Simulation summary

Ba2TiMnO6 (space group P4/mmm) by PBEsol (remark: not the ground state) => maximum site-projected spin moment 2.646 μ_B